Calculated properties

[r²SCAN+rVV10] (001) surface of rutile (P42/mnm) GeO2, Δμ(H2O) = -1.0 eV vs. the isolated molecule at 0 K, lowest surface-energy termination found (remark: this method missed its lab check): γ = 1.22 J/m^2